DFT results

r2SCAN+rVV10 gives tetragonal Hf₂Sb (space group I4/mmm) (remark: doubtful: it includes the strain energy of another functional's geometry) a formation enthalpy of -0.46 eV per atom.
hybrid DFT (HSE06) gives a neutral Pd-on-Cu antisite (site 3 of 7) in Pd3Cu13 (space group Amm2) (32-atom cell, Pd-rich) (remark: doubtful: it includes the strain energy of another functional's geometry) an energy of formation of -0.28 eV.
DFT (LDA) gives the (001) facet of orthorhombic Au₆Ag₅Cu (space group Immm) (6.1 Å film) (remark: doubtful: it includes the strain energy of another functional's geometry) a surface energy of 1.58 J/m^2.
r2SCAN+D3(BJ) predicts that Hf(Zr) in monoclinic ZrTiSe₄ (space group P2/m) (1 in 4) has a density of electronic states g(E) within roughly 0.4 eV on either side of the Fermi level of 0.180 states/eV per atom.
r2SCAN+rVV10 gives the (001) surface of Sn3Se4 (space group C2/m) (12.4 Å film) a surface energy of 0.49 J/m^2.
hybrid DFT (HSE06) gives the (100) facet of tetragonal RhNiP (space group P4/nmm) (6.9 Å film) a calculated energy band gap of 0.00 eV.
MGGAC gives the (110) facet of cubic Cs₂KIrH₆ (space group Fm3̄m) (6.2 Å film) a CBM depth below vacuum of 0.60 eV.
PET-OMAD-S (machine-learned potential) gives the (11-20) surface of Hf4GaSnN2 (space group P-6m2) (6.4 Å film) a surface energy of 1.74 J/m^2.
r2SCAN+SOC predicts that the (110) facet of tetragonal Sr₃Mg₂ (space group P4/mmm) (11.8 Å film) has a density of electronic states g(E) within roughly 0.2 eV on either side of the Fermi level of 1.065 states/eV per atom.
DFT (PBEsol) predicts that Ti(Zr) (site 2 of 2) in triclinic CaSc₂Zr₃N₆ (space group P1̄) (1 in 9) has a substitutional energy of 0.59 eV.
hybrid DFT (HSE06) gives the (001) surface of ZrPtSi2 (space group Cmcm) (3.9 Å film) a workfunction of 4.44 eV.
DFT (PBEsol) predicts that Vac(Ge)⁰ (site 2 of 6) in triclinic Sn₂SiGe₃ (space group P1) (24-atom cell, from the pure elements) (remark: doubtful) has an energy of formation of 1.85 eV.
DFT (LDA) predicts that N(O) (2-fold site) in clinopyroxene NaInGe₂O₆ (1 in 24) has a net spin magnetic moment per cell of 1 μB and a max. atomic spin moment m_s of 0.865 μB.
DFT (r2SCAN) gives TaW6Mo (space group Cmmm) a unit-cell parameter a of 6.360 Å, a b-axis length of 8.999 Å and a unit-cell parameter c of 4.496 Å.
DFT (PBEsol) gives the (100) facet of tetragonal AgHg₂AlSe₄ (space group I4̄2m) (12.0 Å film) a surface energy of 0.33 J/m^2.
r2SCAN+SOC predicts that the (110) facet of tetragonal AgCu₅ (space group P4/mmm) (5.6 Å film) has a density of electronic states g(E) within roughly 0.2 eV on either side of the Fermi level of 0.373 states/eV per atom.